At the DFT-r2SCAN level, the (31-40)-oriented 180° domain wall in ZnS with the wurtzite structure (IDB* wall with one kink per 3.5 unit cells, moving by kink propagation, -2% biaxial strain in the basal plane) (remark: not checked against measurements) shows a wall energy of 202.9 mJ/m², a barrier for the whole wall to move one step of 73.5 mJ/m² and a change in polarization across the wall of 134.4 μC/cm². At the HSE06 ΔSCF on r²SCAN geometries level, an O atom (neighbours Ga at 2.04 Å (which has 5 O), In at 2.08 Å (5 O), Zn at 2.17 Å (5 O), In at 2.21 Å (5 O); 3.84 Å from the defect) at an O vacancy holding one H (charge +1; as H on metal; the missing O was bonded to 2 In and 1 Ga; nearest metals Ga at 1.9 Å, In at 2.3 Å, In at 2.6 Å, Zn at 2.8 Å and In at 3.1 Å) in non-crystalline InGaZnO$_4$ formed by cooling at 270 kelvin per picosecond (remark: not checked against measurements; a learned potential made the glass; without the cell's charged background, about 0.2 eV higher per unit of positive charge) shows a core-level O 1s binding-energy shift (relative to its element's mean in the defect-free film) of -0.02 eV. At the RPBE-D3//r²SCAN+rVV10 level, ZrCp(NMe2)3 adsorbed on α-quartz SiO2(0001) with 9.7 geminal silanols per nm² (coverage 0.70 per nm², intact) (remark: the same calculation in r2SCAN+rVV10 missed its lab check) shows an adsorption energy (negative if bound) of -0.72 eV. According to r²SCAN+rVV10, the reaction H* + Cl* → HCl(g) (recombinative desorption) at neighbouring atoms of two dimers in one row (Si-H and Ge-Cl) on otherwise H-covered Si(001)-2×1 (2.36 nm² cell) (remark: the saddle may be that of another motion) has a H-Cl distance at the transition state (a bond that the reaction forms) of 1.29 Å, a Si-H distance at the transition state (a bond that the reaction breaks) of 4.35 Å, a Ge-Cl distance at the transition state (a bond that the reaction breaks) of 2.94 Å and a lower bound on the transition state's imaginary frequency of 122 cm-1. At the PBEsol ΔSCF on HSE06 geometries level, a Hf atom (bonded to 7 O at 2.04 to 2.25 Å; 6.2 Å into the monoclinic HfO2 from the interface) in a stack of monoclinic HfO$_2$(001) film on an amorphous SiO$_2$ substrate (remark: atoms' shifts narrowly missed their lab check; one small model of the interface; the frozen core made Hf's shifts 21% too large in test molecules) shows a core-level Hf 4f binding-energy shift (relative to the mean line inside the monoclinic HfO2) of 0.06 eV, an initial-state part of the Hf 4f shift (relative to the mean line inside the monoclinic HfO2) of 0.07 eV and a final-state (screening) part of the Hf 4f shift (relative to the mean line inside the monoclinic HfO2) of -0.01 eV. According to rev-vdW-DF2//r²SCAN+rVV10, H2S adsorbed on AlN(10-10), with one OH on each top Al and one H on each top N (coverage 1.08 per nm², intact) (remark: not checked against measurements; the surface is metastable, as it has a lower form) has an adsorption energy (negative if bound) of -0.33 eV. According to PBE0-D3(BJ), gaseous NbCl4(OtBu) has a shortest Nb-Cl distance (centre to ligand) of 2.301 Å, a longest Nb-Cl distance (centre to ligand) of 2.346 Å, a Nb-O distance (centre to ligand) of 1.782 Å, an intrinsic atomic orbital charge on the central Nb of 1.42 e and a Bader charge on the central Nb of 2.56 e. At the PBEsol ΔSCF on HSE06 geometries level, a Zr atom (bonded to 1 H at 1.89 Å and 6 O at 2.08 to 2.33 Å; bonded to the added H; 1.6 Å into the amorphous ZrO2 from the interface) at interstitial H (charge -1; 0.3 Å into the amorphous ZrO2 from the interface) in a stack of amorphous ZrO$_2$ on an amorphous Al$_2$O$_3$ substrate (remark: atoms' shifts narrowly missed their lab check; one small model of the interface) shows a core-level Zr 3d binding-energy shift (relative to the mean line inside the amorphous ZrO2 without the defect) of -0.47 eV, an initial-state part of the Zr 3d shift (relative to the mean line inside the amorphous ZrO2 without the defect) of -0.41 eV and a final-state (screening) part of the Zr 3d shift (relative to the mean line inside the amorphous ZrO2 without the defect) of -0.06 eV. At the LAK on r²SCAN geometries level, an O atom (bonded to 3 In and 1 Ga; 2.83 Å from the defect) at interstitial H (charge -1; as H on metal; nearest metals Ga at 1.5 Å, Ga at 3.0 Å, In at 3.0 Å, Ga at 3.1 Å and Ga at 3.2 Å) in amorphous InGaO_x (In/Ga = 3/1) (remark: such values missed their lab check; a learned potential made the glass; usually not the lowest form at this charge) shows a quadrupole coupling C_Q of ¹⁷O of -1.38 MHz. At the r²SCAN on HSE06 geometries level, Tl on Si's site in diamond cubic Si in Fd-3m (charge 0, spin 1/2, about C3v symmetry, nucleus: Si with 4 Si at 2.33 to 2.36 Å, 2.33 Å from the atom with the most spin, mean of 3 alike) (remark: probably depends on the cell's size; the isotropic part lacks core polarization) shows an isotropic ²⁹Si hyperfine coupling a of 0.76 MHz and an axial ²⁹Si hyperfine coupling b (A∥ = a + 2b) of -2.29 MHz. At the PBE0-D3(BJ)//ωB97X-D3(BJ) level, the gas-phase dissociative electron attachment e⁻ + SiCpH → SiH + Cp⁻ (remark: not checked against measurements) shows a thermochemical threshold energy at 0 K of 1.39 eV. At the HSE06-D3//r²SCAN+rVV10 level, H$_2$O adsorbed on a bare amorphous Al$_2$O$_3$ slab (coverage 0.90 per nm², reacted: split into OH (on Al) and H (on O), 1 O-H bond opened) (remark: not checked against measurements; one small patch, and a learned potential made the glass; other products may be lower) shows a reactive adsorption energy from the gas (negative if exothermic) of -2.10 eV. At the harmonic transition-state theory on r²SCAN+rVV10//rev-vdW-DF2 level, Mo(CO)5* → Mo(CO)4* + CO* on Mo(321) (remark: the same calculation in rev-vdW-DF2 missed its lab check on barriers; the barrier may be too low, as DFT didn't follow the whole path) shows a log10 of the forward rate constant in s⁻¹ (200 °C) of 11.9, a log10 of the forward rate constant in s⁻¹ (300 °C) of 12.1, a log10 of the forward rate constant in s⁻¹ (400 °C) of 12.2 and a log10 of the backward rate constant in s⁻¹ (300 °C, per site at unit coverages) of 0.3. At the ωB97X-D3(BJ) level, the gas-phase oxidative addition Ir(C2H4)Cp + H2 → IrH2(C2H4)Cp shows a Hirshfeld charge on the Ir in the first reactant of 0.16 e, a H-H distance (reacting bond in the second reactant) of 0.76 Å and a H-H Mayer bond order (reacting bond in the second reactant) of 1.00. At the B2GP-PLYP-D3(BJ)//ωB97X-D3(BJ) level, the gas-phase dissociative electron attachment e⁻ + InOF → InF⁻ + O (remark: not checked against measurements) shows a thermochemical threshold energy at 0 K of 1.81 eV. At the RPBE at r²SCAN's lattice level, interstitial H in monoclinic HfO2 in P21/c (charge -1, C1 symmetry) shows a mean distance from H to 2 Hf neighbours (for the defect's H) of 1.981 Å. According to PBE0-D3(BJ)//ωB97X-D3(BJ), the gas-phase dissociative electron attachment e⁻ + InMeF(dmp) → InF(dmp) + CH3⁻ (dmp: 3-dimethylaminopropyl) (remark: not checked against measurements) has a thermochemical threshold energy at 0 K of 2.73 eV. At the DFT-r2SCAN level, silicon substituting for zirconium (Si$_{Zr}$) in ZrN in Fm-3m (remark: not checked against measurements) shows a solution energy (against bulk Si and bulk Zr) of 5.16 eV. At the harmonic transition-state theory on r²SCAN+rVV10//rev-vdW-DF2 level, CHCHC* → CHC* + CH* on Si-terminated PtSi(011) (b < a < c) (remark: the same calculation in rev-vdW-DF2 missed its lab check on barriers; the surface itself rearranges) shows a log10 of the backward rate constant in s⁻¹ (300 °C, per site at unit coverages) of 0.3. According to DFT-HSE06, interstitial Mn in zinc-blende GaAs in F-43m (remark: a lower state may be missing; spin-orbit coupling matters here, and is left out; less sure for a partly filled d or f shell; this method missed its lab check) has a transition level above valence band (+2/+1) of 1.15 eV and a transition level below conduction band (+2/+1) of 0.20 eV. According to r²SCAN+rVV10, the reaction AlMe3 → C3H8Al* + H* (by C-H scission; AlMe3 = trimethylaluminium) at a full inhibitor layer of butanethiol (bound by BuSH → C4H9S* + ½ H2; 5.7 per nm²) on clean ruthenium (0001) surface (simulation cell cross-section 1.57 nm²) (remark: not checked against measurements; other bonds change too; the inhibitors move aside, over an unknown barrier) has a reaction energy (from the separated reactants to the adsorbed products) of 0.14 eV. According to RPBE//rev-vdW-DF2, the reaction Ir(cod)(Cp)* → Ir(cyclo[CCHCHCHCH])(cod)* + H* on Ir(211) (cod: 1,5-cyclooctadiene) (remark: the top lies below the separated reactants or products) has an activation barrier from the adsorbed reactant of -0.28 eV and an energy of the transition state relative to the gas-phase reactant of -0.20 eV. At the r²SCAN ΔSCF on HSE06 geometries level, an O atom (bonded to 1 C at 1.39 Å, 1 Al at 1.99 Å and 1 Ga at 2.18 Å; bonded to the added C; 0.2 Å into the amorphous InGaZnO4 from the interface) at C on O's site with added H (charge +3; 0.3 Å into the amorphous InGaZnO4 from the interface) in a stack of amorphous Al2O3 on amorphous InGaZnO4 (remark: atoms' shifts narrowly missed their lab check; one small model of the interface; includes a wider rearrangement of the stack; atoms move off their sites; a lower structure may be missing) shows a core-level O 1s binding-energy shift (relative to the same atom without the defect) of 1.37 eV. According to LAK on r²SCAN geometries, an O atom (bonded to 4 In at 2.16 to 2.35 Å) in amorphous InZnO_x (In/Zn = 1/1) (pristine, quenched model 4) (remark: such values missed their lab check; a learned potential made the glass) has a quadrupole coupling C_Q of ¹⁷O of 1.74 MHz. According to PBE0-D3(BJ), gaseous Mo(OiPr)6 has a shortest Mo-O distance (centre to ligand) of 1.868 Å, a longest Mo-O distance (centre to ligand) of 1.913 Å, an intrinsic atomic orbital charge on the central Mo of 1.90 e and a Bader charge on the central Mo of 2.94 e. According to RPBE//PBE0-D3(BJ), the gas-phase reaction SiF2(CH3)2 → SiF(CH2)(CH3) + HF (remark: the same calculation in ωB97M-V missed its lab check on main-group barriers; the saddle lies below the separated products) has an activation enthalpy at 298 K (one step) of 333.9 kJ/mol. At the HSE06 on r²SCAN geometries level, an O atom (bonded to 2 In and 2 Zn; 3.73 Å from the defect) at interstitial H (charge -1; as H on metal; nearest metals In at 1.8 Å, In at 2.1 Å, Zn at 2.6 Å, Ga at 3.1 Å and In at 3.2 Å) in amorphous 3:1:2 indium-gallium-zinc oxide (remark: such values missed their lab check; a learned potential made the glass; usually not the lowest form at this charge) shows a quadrupole coupling C_Q of ¹⁷O of 2.63 MHz. According to HSE06 ΔSCF on r²SCAN+rVV10 geometries, a surface O atom (bonded to 6 La; 1.9 Å below the adsorbate-free surface's top heavy atom) beside the adsorbed product of the step Hf(NMe2)4 → Hf(NMe2)3* + NMe2* on bare hexagonal La2O3(0001) (coverage 0.83 per nm²) (remark: its lab check passed, but had no case like this; the substrate's O line converged slowly; the product may have lower forms; a little less sure, as it converged slowly) has a core-level O 1s binding-energy shift (relative to the substrate's own line) of -0.19 eV. At the rev-vdW-DF2 level, Ta(NH2)Br2 adsorbed on N-terminated ε-TaN(10-11) (remark: this method missed its lab check) shows a formation energy (against Ta(s), HBr(g), NH3(g) and H2(g)) of -5.31 eV. According to PBEsol with spin–orbit coupling + Landauer transport, the W(110)/TiN/W(110) heterostructure with bcc W and a melt-and-quench TiN layer of about 10 Å (3 small samples computed, value for the lowest in energy, bottom layer written first and top layer last, close-packed atomic rows parallel) (remark: the same calculation in r2SCAN missed its lab check on sharp joins of pure metals; a learned potential made the glass; the film is partly ordered) has a specific resistance of 4.21 fΩ m², a mean electron reflection probability of 75.8 % and a Landauer conductance per area of 0.1800 ×10¹⁵ S/m². At the r²SCAN+rVV10 level, tetrakis(tert-butoxo)hafnium adsorbed on a full inhibitor layer of bis(dimethylamino)dimethylsilane (bound by SiMe2(NMe2)2 → SiC4H12N* + C2H6N*; 1.3 per nm²) on clean tungsten (110) surface (simulation cell cross-section 1.48 nm²) (remark: not checked against measurements) shows a molecular adsorption energy (negative if bound) of -0.92 eV. At the rev-vdW-DF2 level, the reaction ScCp3* → ScCp2* + (Cp)* on Al/Sc-terminated Al3Sc(111) (remark: this method puts whole depositions too far uphill) shows a reaction energy (each species adsorbed separately) of -0.88 eV.